Simulation summary

| Compound | Space group | System | Method | Remark | Result |
|---|---|---|---|---|---|
| tetragonal Sr$_3$Au$_2$Sn (110) surface | P4/mmm | 10.7 Å film | HSE06 | - | work function 2.67 eV |
| rhombohedral CsRb$_4$I$_5$ (11-20) surface | R-3m | 7.8 Å film | r2SCAN | - | electron affinity 1.37 eV |
| Ti2WNi | Fm-3m | Zr substituting for Ti, 1 in 16 | PBEsol | - | ΔE$_{sub}$ 0.52 eV |
| CaMg2Cu4 | I4/mmm | (100) surface, 6.6 Å film | PBEsol | - | work function 4.16 eV |
| monoclinic Pd$_3$AsSe (100) surface | C2/m | 15.3 Å film | HSE06 | doubtful: it includes the strain energy of another functional's geometry | γ$_{surf}$ 0.41 J m⁻² |
| tetragonal Ag$_5$Se$_4$ (101) surface | I4/m | 11.8 Å film | PBEsol | - | density of states within about 0.2 eV of the Fermi energy 0.386 states/eV per atom |
| triclinic W$_2$TiMoTe$_8$ | P1 | neutral vacancy on the tellurium sublattice (V$_{\mathrm{Te}}$) (site 3 of 4), 24-atom cell, from the pure elements | LDA | doubtful: it includes the strain energy of another functional's geometry | E$_{form}$ 3.47 eV |
| monoclinic Zr$_6$C$_3$O$_2$ (110) surface | C2/m | 9.4 Å film | LDA | - | density of states within about 0.2 eV of the Fermi energy 0.569 states/eV per atom |
| Y8GaAl2 | P-1 | neutral Al vacancy, 33-atom cell | r2SCAN | - | average outward breathing displacement of the defect's nearest neighbours -0.065 Å; maximum atomic displacement in the host lattice 1.086 Å |
| Cu4Sn | P4/nbm | - | PET-OMAD-S (machine-learned potential) | - | highest Gamma-point phonon wavenumber of the calculated cell 270.4 cm^-1 |
| rhombohedral SnGeBi$_2$Te$_5$ | R3m | tellurium-site sulfur (S$_{\mathrm{Te}}$) (next to 6 Bi), 1 in 20 | r2SCAN+rVV10 | - | ΔE$_{sub}$ -0.27 eV |
| tetragonal LaScGa$_6$ | P4/mmm | gallium-site indium (In$_{\mathrm{Ga}}$) (next to 8 Ga and 4 La), 1 in 24 | PET-OMat-S (machine-learned potential) | - | ΔE$_{sub}$ 0.32 eV |